cesium scandium hafnium telluride (CsSc10Hf4Te24) [C2/m]
functional: DFT-PBEsol
bulk modulus: 22 GPa